* monoclinic Sc2Ge2O7 (space group C2/c, #15): LDA (remark: doubtful: it includes the strain energy of another functional's geometry) formation enthalpy -2.91 eV/atom
* hexagonal BaAs (space group P6_3/mmc, #194): PBEsol theoretical band gap 0.00 eV